[PET-OMat-S (machine-learned potential)] Ba2MgBiO6 [No. 225], neutral H interstitial, relative to the pure elements, supercell of 30 atoms: formation energy E_f = -1.80 eV
[MACE-MPA-0 (machine-learned potential)] Mo3ReS6Te2 [No. 25], neutral Te-on-S antisite (site 3 of 3), relative to the pure elements, supercell of 24 atoms (remark: doubtful: it includes the strain energy of another functional's geometry): formation energy E_f = 1.23 eV
[GGA-PBEsol] Sr2MgIn7 [P-4m2], neutral Ar interstitial, 30-atom cell, from the pure elements: formation energy E_f = 2.85 eV
[HSE] Ti6Cr2C3N5 [No. 1], neutral C vacancy (site 2 of 3), relative to the pure elements, supercell of 32 atoms (remark: doubtful: it includes the strain energy of another functional's geometry): formation energy E_f = 1.14 eV
[r²SCAN] Cs2V5O13 [I4mm], neutral O vacancy (site 3 of 4), 40-atom cell, from the pure elements: formation energy E_f = 4.09 eV
[SOGGA] Co6AlGe [P4/mmm], neutral Ge-on-Al antisite, 32-atom cell, from the pure elements (remark: doubtful: it includes the strain energy of another functional's geometry): formation energy E_f = 0.27 eV
[PET-MAD-S 1.6 (machine-learned potential)] ScTiCu4Al2 [No. 70], neutral Ti-on-Al antisite, relative to the pure elements, supercell of 32 atoms: formation energy E_f = 1.79 eV
[BEEF-vdW] Zr2ZnGa3 [No. 166], neutral Zn-on-Ga antisite, relative to the pure elements, supercell of 24 atoms (remark: doubtful: it includes the strain energy of another functional's geometry): formation energy E_f = 0.16 eV
[GGA-PBEsol] Pt9CuSn2 [No. 123], neutral O interstitial, relative to the pure elements, supercell of 24 atoms: formation energy E_f = 1.68 eV
[GGA-PBEsol] In5Al2N2P5 [Imm2], neutral P vacancy (site 5 of 5), 28-atom cell, from the pure elements: formation energy E_f = 1.84 eV
[GGA-PBEsol] BaSrPBr [No. 160], neutral P vacancy, relative to the pure elements, supercell of 28 atoms: formation energy E_f = 3.09 eV
[GGA-PBEsol] BaMg2Sb2 [No. 15], neutral Sb interstitial, relative to the pure elements, supercell of 40 atoms: formation energy E_f = 1.36 eV